TaV$_5$C$_4$, thin (100)-oriented layer, thickness ≈ 12 Å, indices referred to the ordered cell, W substituted for the outermost V | HISS+SOC | work function Φ 4.41 eV
Cu$_2$HfS$_3$ (space group C2/m, #12), (110) surface, 7.2 Å thick film | HSE06 hybrid DFT | calculated energy band gap 2.10 eV
La$_2$Rh$_4$AgAs$_3$ (space group C222, #21) | r2SCAN meta-GGA | lattice parameter a 5.952 Å | b-axis lattice constant 5.954 Å | c-axis length 10.61 Å
Sc2Cu2Bi (space group P4/mbm), neutral N interstitial, 30-atom cell, from the pure elements | GGA-PBEsol | energy of formation -1.81 eV
rock-salt strontium sulfide (space group Fm$\bar{3}$m, #225), (110) surface, 10.6 Å thick film | vdW-DF | IP 3.63 eV
M'-LuTaO4 (space group P2/c), Mo substituting for Lu, 1 in 4 | mBEEF | total spin magnetic moment of the cell 3 Bohr magnetons | maximum local spin moment 2.498 Bohr magnetons
LuZnSn$_2$ (space group P4/nmm, #129), (100) surface, 4.3 Å thick film | GGA-PBEsol | surface energy σ 0.86 J/m2
erbium manganite (space group Pnma, #62), (001) surface, 5.2 Å thick film | PBEsol+SOC | magnetization M 1.35 μB per atom
NiNbO$_4$ (space group C2/m, #12), (001) surface, 18.4 Å thick film | HSE06 hybrid DFT | mean density of states in a window of roughly ±0.2 eV centred on E$_F$ 0.052 states/eV per atom | DOS spin polarization near E$_F$ 100 % | maximum local spin moment 1.332 Bohr magnetons
La$_2$RhGa (space group P2$_1$/m, #11), (010) surface, 5.9 Å thick film | r2SCAN meta-GGA | surface energy σ 0.94 J/m2
InNbO4 (space group C2/m), (001) surface, 13.3 Å film | HISS | IP 10.04 eV
Sn$_2$SiGe$_3$ (space group P1, #1), P dopant on a Ge site (site 3 of 6), 1 out of 12 | HSE06 hybrid DFT | calculated ε(lowest unoccupied) − ε(highest occupied) 0.000 eV